Computed values

## Σ5 (210)[001] symmetric tilt grain boundary in fluorite CoSi2
RPBE results
remark: not checked against measurements; may include another fault beside the boundary; a lower structure may exist
work of separation (W_sep): 2.59 J/m^2